We ran r²SCAN on Se_As–H_i in cubic GaAs (charge state 0) (remark: such values missed their lab check; one k-point can split like atoms by about 0.3 eV) and found that its initial-state As 3d core-level shift (CLS) in binding energy vs. pristine bulk, mean over 3 atoms 2.5 Å from the defect centre is -0.14 eV, its average initial-state As 3d core-level shift (CLS, binding-energy scale) from pristine bulk for 3 atoms in the shell 4.7 Å from the defect center, lower in value of the shell's 2 environments is -0.08 eV and its As 3d BE(defective) − BE(pristine), initial state only, single atom, higher-valued of 2 kinds of site at 4.7 Å from the defect centre is 0.06 eV.